{"compound": "orthorhombic KNaTa2O6", "space_group": "Amm2, No. 38", "system": "+4.5% biaxial strain in (001), no Poisson relaxation", "method": "DFT (PBEsol)", "longest distance from K to its first shell of neighbours [Å]": 2.958}
{"compound": "K2Ti4O9", "space_group": "C2/m", "system": "-2.4% uniaxial strain along [010]", "method": "hybrid DFT (HSE06)", "longest distance from K to its first shell of neighbours [Å]": 3.531, "mean transverse strain [%]": 0.830}
{"compound": "monoclinic CsKTi2O12I2", "space_group": "C2, No. 5", "system": "+1.6% equibiaxial strain in (001)", "method": "hybrid DFT (HSE06)", "longest distance from K to its first shell of neighbours [Å]": 3.007, "strain normal to the (001) plane [%]": -1.733}
{"compound": "orthorhombic potassium trisulfide", "space_group": "Cmc21, No. 36", "system": "+0.8% uniaxial strain parallel to [100]", "method": "DFT (PBEsol)", "longest distance from K to its first shell of neighbours [Å]": 3.577, "mean transverse strain [%]": -0.233}